1. reaction RuF4* → RuF3* + F* on Al-terminated RuAl(100) precovered with 11.2 F per nm², supercell area of 1.07 nm²: rev-vdW-DF2 (remark: this method missed its lab check on clean surfaces' barriers; the surface itself rearranges; the layer rearranges into a higher form than its reference, and a lower one may exist) activation barrier from the adsorbed reactant 0.83 eV, reverse activation barrier from the separately adsorbed products 0.45 eV, energy of the transition state less that on the clean surface, both relative to the gas 3.63 eV
2. elementary step MoOBr2* + * → MoOBr* + Br* on Mo3Si(110) with Si termination: optB88-vdW//rev-vdW-DF2 (remark: this method puts whole depositions too far uphill) reaction energy (each species adsorbed separately) 0.11 eV
3. neutral Ni atom interacting with a neutral Pb atom in vacuum, CM-frame energies, classical scattering off the repulsive wall of the lowest electronic state found: scalar-relativistic ωB97M-V (remark: not checked against measurements) momentum-transfer cross section (at 100 eV) 4.71 Å², momentum-transfer cross section (at 300 eV) 3.04 Å², momentum-transfer cross section (at 1000 eV) 1.70 Å², momentum-transfer cross section (at 3000 eV) 0.944 Å²
4. gas-phase reaction SnH2Cl2 → SnH2Cl + Cl: PBE0-D3(BJ) Sn-Cl distance to the leaving ligand in the reactant 2.319 Å, total Wiberg-Mayer bond order to the leaving ligand 0.84, relaxed force constant of the bond that breaks 230 N/m, Bader charge on the leaving ligand in the reactant -0.58 e, electronic dissociation energy to unrelaxed fragments 390 kJ/mol
5. surface reaction RhH(PF3)4* → Rh(PF3)4* + H* on the Si-terminated MnP-type RhSi(011) surface (axes b < a < c): harmonic transition-state theory on rev-vdW-DF2 (remark: this method missed its lab check on barriers) log10 of the forward rate constant in s⁻¹ (200 °C) 9.7, log10 of the forward rate constant in s⁻¹ (300 °C) 10.2, log10 of the forward rate constant in s⁻¹ (400 °C) 10.5, log10 of the backward rate constant in s⁻¹ (300 °C, per site at unit coverages) 4.1, log10 of the reaction probability per collision from the gas (300 °C) -2.1
6. monoclinic (P21/c) ZrO2 with uncompensated vacancies on 4.69% of the O sites, stress-free, Zr32O61 cell: GGA-PBEsol (remark: not checked against measurements; the gap is narrow, which makes responses unsure) mean static permittivity (at fixed strain) 21.3, mean optical permittivity 6.48, lowest principal static permittivity (at fixed strain) 17.2, middle principal static permittivity (at fixed strain) 22.4, highest principal static permittivity (at fixed strain) 24.4
7. AlCu3 [Pmmn], copper on the aluminum site (Cu_Al), cell chosen so that a < b: RPBE + dilute-defect thermodynamics with r²SCAN vibrations (remark: not checked against measurements) log10 of the equilibrium concentration per lattice site at 400 °C (stoichiometric crystal) -2.7, log10 of the equilibrium concentration per lattice site at 400 °C (0.2 at.% excess Al) -2.9, log10 of the equilibrium concentration per lattice site at 400 °C (0.2 at.% excess Cu) -2.5
8. O-site vacancy in 1:5 In:Zn amorphous oxide (cation atomic ratio), site-averaged, E_F at the CBM, relative to ½O2: DD-PBE0 (remark: a learned potential made the glass; not checked against measurements; some of its traps are shallow in r2SCAN, and may ionise in a larger cell) formation energy (charge 0) 3.53 eV
9. hydroxylated m-ZrO2(-111), OH_br density = 4.5 nm⁻² (br = bridging), reaction O-H* + HfCl4 → O-HfCl3* + HCl (first ligand exchange), 1.33 nm² supercell: ωB97M-V//r²SCAN+rVV10 (remark: r2SCAN+rVV10 missed its lab check on barriers; a more strongly bound state lies off this path) activation barrier (from the adsorbed state) 1.00 eV
10. Br/Si(100)-(2×1) (1 ML, one Br per dimer atom), surface Br atom (bonded to Si; level with the surface's top heavy atom; one of 8 alike): PBEsol ΔSCF on r²SCAN+rVV10 geometries (remark: its lab check passed, but had no case like this) core-level Br 3d5/2 binding energy (from the vacuum level, calibrated to one measured line) 74.36 eV
11. bare Ru(0001), reaction HfCp(NMe2)3 → C11H22HfN3* + H* (by C-H scission; HfCp(NMe2)3 = (cyclopentadienyl)tris(dimethylamido)hafnium) at a full inhibitor layer of (dimethylamino)trimethylsilane (bound by SiMe3(NMe2) → SiC5H14N* + ½ H2; 1.9 per nm²), 1.57 nm² cell: r²SCAN+rVV10 (remark: not checked against measurements; the inhibitors move aside, over an unknown barrier) reaction energy (from the separated reactants to the adsorbed products) -0.84 eV
12. GaN (wurtzite), Zn content 4.17% and Hf content 4.17% of cation sites, stress-free, Ga44Zn2Hf2N48 SQS supercell, one configuration, monodomain: r²SCAN+rVV10 clamped-ion piezoelectric constant e33 -0.89 C/m², internal-strain part of the piezoelectric constant e33 1.78 C/m², clamped-ion elastic constant C33 449 GPa